Calculated properties

lutetium telluride (LuTe) (No. 194) by r2SCAN+rVV10 → width of the hyperbolic energy window 0.00 eV, chroma C* 25, lightness in CIE L*a*b* colour space 69, CIELAB a* 8, b* color value (+ yellow, − blue) 24, lowest plasma energy ħω_p over all polarisations 3.44 eV
Li4PdPt3 intermetallic (No. 187) by DFT (r2SCAN) → width of the hyperbolic energy window 1.48 eV, chroma C* 4, lightness in CIE L*a*b* colour space 81, CIELAB a* 0.00, b* color value (+ yellow, − blue) 4, lowest plasma energy ħω_p over all polarisations 3.33 eV
Zr2Cu intermetallic (No. 139) by DFT (r2SCAN) → width of the hyperbolic energy window 0.00 eV, chroma C* 6, lightness in CIE L*a*b* colour space 81, CIELAB a* -2, b* color value (+ yellow, − blue) -5, lowest plasma energy ħω_p over all polarisations 3.54 eV
BaAg2 (P6/mmm) by DFT (r2SCAN) → width of the hyperbolic energy window 0.00 eV, chroma C* 6, lightness in CIE L*a*b* colour space 81, CIELAB a* -3, b* color value (+ yellow, − blue) 6, lowest plasma energy ħω_p over all polarisations 3.28 eV
CaIr2Ge2 (I4/mmm) by DFT (r2SCAN) → width of the hyperbolic energy window 0.00 eV, chroma C* 9, lightness in CIE L*a*b* colour space 72, CIELAB a* -3, b* color value (+ yellow, − blue) 9, lowest plasma energy ħω_p over all polarisations 3.85 eV
scandium zirconium sulfide (ScZr3S6) (No. 12) by DFT (r2SCAN) → width of the hyperbolic energy window 0.30 eV, chroma C* 7, lightness in CIE L*a*b* colour space 50, CIELAB a* -5, b* color value (+ yellow, − blue) -5, lowest plasma energy ħω_p over all polarisations 2.98 eV
Cs2Au3Hg intermetallic (No. 51) by r2SCAN+rVV10 → width of the hyperbolic energy window 0.00 eV, chroma C* 1, lightness in CIE L*a*b* colour space 72, CIELAB a* -1, b* color value (+ yellow, − blue) -1, lowest plasma energy ħω_p over all polarisations 2.05 eV
CaPdBN (No. 129) by DFT (r2SCAN) → width of the hyperbolic energy window 0.52 eV, chroma C* 5, lightness in CIE L*a*b* colour space 63, CIELAB a* 5, b* color value (+ yellow, − blue) -2, lowest plasma energy ħω_p over all polarisations 0.81 eV
Li2NiSi (F-43m) by DFT (r2SCAN) → width of the hyperbolic energy window 0.00 eV, chroma C* 20, lightness in CIE L*a*b* colour space 82, CIELAB a* -3, b* color value (+ yellow, − blue) 19, lowest plasma energy ħω_p over all polarisations 7.05 eV
barium indium bismuth telluride (Ba3In9BiTe2) (No. 139) by r2SCAN+rVV10 → width of the hyperbolic energy window 0.09 eV, chroma C* 4, lightness in CIE L*a*b* colour space 90, CIELAB a* 0.00, b* color value (+ yellow, − blue) 4, lowest plasma energy ħω_p over all polarisations 0.15 eV
barium gold antimonide (BaAuSb) (No. 194) by DFT (r2SCAN) → width of the hyperbolic energy window 0.00 eV, chroma C* 11, lightness in CIE L*a*b* colour space 76, CIELAB a* -3, b* color value (+ yellow, − blue) 10, integrated solar absorptance A_sol of an optically flat surface 58 %
SrMgHg2 intermetallic (No. 123) by DFT (r2SCAN) → width of the hyperbolic energy window 0.00 eV, chroma C* 16, lightness in CIE L*a*b* colour space 88, CIELAB a* -3, b* color value (+ yellow, − blue) 16, lowest plasma energy ħω_p over all polarisations 4.53 eV
lithium strontium magnesium phosphide (Li5Sr4Mg11P4) (No. 129) by DFT (r2SCAN) → width of the hyperbolic energy window 0.11 eV, chroma C* 21, lightness in CIE L*a*b* colour space 87, CIELAB a* -1, b* color value (+ yellow, − blue) 21, lowest plasma energy ħω_p over all polarisations 0.00 eV
Ni2AlGe (Fm-3m) by DFT (r2SCAN) → width of the hyperbolic energy window 0.00 eV, chroma C* 5, lightness in CIE L*a*b* colour space 80, CIELAB a* -4, b* color value (+ yellow, − blue) 4, lowest plasma energy ħω_p over all polarisations 6.44 eV
MgPd2Ga intermetallic (No. 225) by DFT (r2SCAN) → width of the hyperbolic energy window 0.00 eV, chroma C* 29, lightness in CIE L*a*b* colour space 80, CIELAB a* 6, b* color value (+ yellow, − blue) 28, lowest plasma energy ħω_p over all polarisations 7.81 eV
calcium arsenide (CaAs3) (No. 12) by DFT (r2SCAN) → width of the hyperbolic energy window 0.00 eV, chroma C* 4, lightness in CIE L*a*b* colour space 70, CIELAB a* 0.00, b* color value (+ yellow, − blue) -4, integrated solar absorptance A_sol of an optically flat surface 60 %
Ti2CF2 (R-3m) by r2SCAN+rVV10 → width of the hyperbolic energy window 0.00 eV, chroma C* 7, lightness in CIE L*a*b* colour space 67, CIELAB a* -7, b* color value (+ yellow, − blue) 3, integrated solar absorptance A_sol of an optically flat surface 64 %
Ca2Si2I (No. 166) by r2SCAN+rVV10 → width of the hyperbolic energy window 1.25 eV, chroma C* 17, lightness in CIE L*a*b* colour space 68, CIELAB a* 15, b* color value (+ yellow, − blue) 9, lowest plasma energy ħω_p over all polarisations 1.10 eV
titanium tin carbide (Ti3SnC) (No. 221) by DFT (r2SCAN) → width of the hyperbolic energy window 0.00 eV, chroma C* 4, lightness in CIE L*a*b* colour space 74, CIELAB a* 3, b* color value (+ yellow, − blue) 3, lowest plasma energy ħω_p over all polarisations 1.14 eV
LiPdGa2 intermetallic (No. 225) by DFT (r2SCAN) → width of the hyperbolic energy window 0.00 eV, chroma C* 6, lightness in CIE L*a*b* colour space 78, CIELAB a* -1, b* color value (+ yellow, − blue) -6, lowest plasma energy ħω_p over all polarisations 7.24 eV
Hf3N2S (No. 194) by r2SCAN+rVV10 → width of the hyperbolic energy window 0.00 eV, chroma C* 7, lightness in CIE L*a*b* colour space 88, CIELAB a* -6, b* color value (+ yellow, − blue) 3, lowest plasma energy ħω_p over all polarisations 3.18 eV
MgRhSi (Pnma) by DFT (r2SCAN) → width of the hyperbolic energy window 0.00 eV, chroma C* 10, lightness in CIE L*a*b* colour space 78, CIELAB a* 2, b* color value (+ yellow, − blue) 9, lowest plasma energy ħω_p over all polarisations 3.59 eV
CrB-type ScSi (Cmcm) by DFT (r2SCAN) → width of the hyperbolic energy window 0.42 eV, chroma C* 4, lightness in CIE L*a*b* colour space 71, CIELAB a* 0.00, b* color value (+ yellow, − blue) -4, lowest plasma energy ħω_p over all polarisations 2.37 eV
YAu8 intermetallic (No. 139) by DFT (r2SCAN) → width of the hyperbolic energy window 0.00 eV, chroma C* 26, lightness in CIE L*a*b* colour space 86, CIELAB a* -1, b* color value (+ yellow, − blue) 26, lowest plasma energy ħω_p over all polarisations 4.69 eV